Computed values

Calculations on Al on In's site next to Al on In's site in bixbyite In2O3 in Ia-3 (charge +1, spin 1/2, on the In site with 6 O at a mean 2.18 Å and the In site with 6 O at a mean 2.19 Å, about C1 symmetry, nucleus: In with 6 O at 2.13 to 2.25 Å, 3.88 Å from the atom with the most spin) with r2SCAN on HSE06 geometries (remark: the isotropic part lacks core polarization) yield a ¹¹⁵In isotropic hyperfine constant of -59.1 MHz and an anisotropic ¹¹⁵In hyperfine interaction constant b (A∥ = a + 2b) of 1.84 MHz. Calculations on a free-standing 0.77 nm diameter [111] nanowire of ScAl in Pm-3m (14 atoms per repeat, as Al7Sc7) with RPBE on rescaled r2SCAN geometries (remark: this method missed its lab check on elements' work functions; partly reconstructed from the ideal cut) yield a Φ of 3.44 eV. With optB88-vdW//rev-vdW-DF2, we obtain for cyclo[C(CH3)N(CH3)SiHN(CH3)]* on NiSi(010), mixed Ni/Si termination, indexed with b < a < c (remark: the same calculation in rev-vdW-DF2 missed its lab check) a formation energy w.r.t. CH4(g) + NH3(g) + SiH4(g) + H2(g) of 2.01 eV. Calculations on cobalt interstitial in amorphous GeS2 (charge -1, mean over cells' lowest sites) with r2SCAN (remark: this method missed its lab check; a learned potential made the glass; the guest binds to a flaw of the glass in some cells) yield a d_NN of Co of 2.27 Å. Calculations on Ta at the coincidence interface of Ir(111) with bcc Ta(110) (one solute atom per 0.77 nm², matched at 6:5 surface cells, rotated by 19.5°, Ta strained by 0.8% and -1.3%) with RPBE (remark: not checked against measurements; an idealized interface, with no sites tried inside the Ta) yield a ΔE_seg for the most stable segregation site, bulk Ir substitutional reference (negative = attractive) of 0.08 eV. Calculations on the complex formed by a H interstitial defect and an As antisite on the Ga site in zinc-blende gallium arsenide (net spin 1 μB at charge 0 and 0 μB at charge -1) with DD-r2SCAN (remark: one charge is never the lowest (negative U); such values missed their lab check) yield a spectral width of the emission at T = 0 K (e⁻ capture, initial q = 0) of 0.12 eV and a full width at half maximum of the emission band at 0 K for hole capture at charge -1 of 0.11 eV. Calculations on a Pd interstitial defect in zirconium silicate (ZrSiO4) in #141 with r2SCAN with HSE06 band edges (remark: a lower state may be missing; less sure for a partly filled d or f shell; a charge may not be stable; the carriers may be the host's own; the host's gap may be too narrow) yield an E(2-/3-) - E_VBM of 6.37 eV and an E_CBM - E(2-/3-) of 0.07 eV. With HISS, we obtain for an interface-adjacent O interstitial in the Al2O3/GaN(0001) heterostructure (2.9 Å into the amorphous Al2O3 from interface 2, the N face, (000-1), of GaN against Al2O3, bonded to 2 Al + 1 O at charge 0, bonded to 4 Al at charge -2) (remark: one site in one model; shallow levels aren't counted; its depth differs with its charge) a most stable defect charge state with the Fermi energy at the valence-band maximum of GaN of 0.00 e and a favored charge state under n-type-limit conditions, E_F = E_C of GaN of -2 e. With r2SCAN on an unrelaxed geometry taken from a crystal, we obtain for gaseous Mo(C12H10N3)2(NtBu)2 (C12H10N3 has SMILES c1ccc(N=N[N-]c2ccccc2)cc1) (from the crystal with space group P21/c, 4 formula units per primitive cell) a relative energy of S = 1, referenced to S = 0 of 193 kJ/mol. With HSE06, we obtain for Al on Si's site next to O on N's site in Si2N2O in Cmc21 (charge -1, spin 1/2, about C1 symmetry, nucleus: O with 1 Si at 1.59 Å and 1 Al at 1.74 Å, part of the defect, 2.73 Å from the atom with the most spin) (remark: this charge is never the stable one) an isotropic hyperfine parameter a for ¹⁷O of 0.34 MHz, an electron–nuclear dipolar coupling constant T for ¹⁷O (A∥ = A_iso + 2T) of -0.17 MHz, an e²qQ/h for ¹⁷O of -3.31 MHz, a η_Q of 0.56 and a net unpaired spin inside the atomic Voronoi polyhedron of 0.000 electrons. Calculations on Ca on Al's site in GaAlSb2 in P-4m2 (an ordered alloy, in the growth that favours it most, with chemical potentials relative to the elements of -2.25 eV for Ca and -0.48 eV for Al) with r2SCAN+rVV10 with HSE06 band edges (remark: not checked against measurements) yield an energy of formation for net charge 0 with the electron chemical potential at the VBM of 2.58 eV, an energy of formation for net charge -1 with the electron chemical potential at the VBM of 2.66 eV and a defect formation energy with E_F halfway between the VBM and CBM of 2.11 eV. Calculations on a surface Ti atom (bonded to 5 O, and to I of the adsorbate; 0.8 Å below the adsorbate-free surface's top heavy atom; one of 2 alike) beside intact adsorbed SiH2I2 on clean anatase TiO2(101) surface (coverage 0.86 per nm²) with PBEsol ΔSCF on r2SCAN+rVV10 geometries (remark: its lab check passed, but had no case like this; at best metastable, as a reacted form is lower; less sure for a transition metal in a compound) yield a binding energy offset of the titanium 2p3/2 photoemission peak from the substrate's own peak of -0.14 eV.